DFT results

We ran hybrid DFT (HSE06) on Cd substituting for In (site 1 of 4) in In4Ga4P7As (space group Cm) (1 in 12) and found that its theoretical widest gap near the Fermi level is 1.240 eV and its theoretical gap between filled and empty levels is 0.000 eV.